DFT results

r2SCAN+U+rVV10 predicts that Br6 K2 Mo1 (space group P4/mnc) has a bulk modulus of 18 GPa.
r2SCAN gives O5 Ru2 (space group C2/c) a shear modulus μ of 97 GPa and an elastic modulus (E) of 245 GPa.